{"compound": "MgCdSn4O6", "space_group": "Pm", "system": "(001)-plane biaxial strain: +1%", "method": "HSE06+D3(BJ)", "computed E_gap [eV]": 0.8}
{"compound": "Co2Zn2AlSn", "space_group": "Amm2", "method": "MACE-MPA-0 (machine-learned potential)", "GH [GPa]": 54.29, "aggregate Young's modulus Y (VRH) [GPa]": 139.5, "isotropic Poisson ratio (VRH)": 0.285, "isotropic aggregate VP [km/s]": 5.158, "polycrystalline shear wave velocity [km/s]": 2.830, "θD from the mean sound velocity [K]": 372.0}
{"compound": "CdAl4Sb4Se", "space_group": "R3m", "system": "uniaxial [11-20] strain of +1.2%", "method": "GGA-PBEsol", "average volume per atom [Å^3/atom]": 29}
{"compound": "SrFeCr2O8", "space_group": "P-3m1", "method": "HSE", "remark": "doubtful: the cells may be in different spin or electronic states, so their differences needn't come from the stated change", "density of electronic states g(E) within roughly 0.4 eV on either side of the Fermi level [states/eV per atom]": 0.188, "maximum spin magnetic moment on a single atom [μ_B]": 4.011}
{"compound": "C6H6Cl6FeO9Ru2", "space_group": "P-1", "system": "under 1.5 GPa pressure", "method": "r2SCAN+rVV10", "maximum spin magnetic moment on a single atom [μ_B]": 3.488}
{"compound": "CuAlTe2", "space_group": "Ama2", "method": "HSE", "average volume per atom [Å^3/atom]": 28}
{"compound": "GeSeTe", "system": "isolated sheet, at the lattice parameters of PtSeTe", "method": "DFT-LDA", "remark": "doubtful: a control may not isolate what it is meant to, or may not be quite as described", "E_vac − EF [eV]": 5.4}
{"compound": "Ru2As3Bi", "space_group": "Pm", "method": "r²SCAN", "median energy of optical excitations [eV]": 2.927}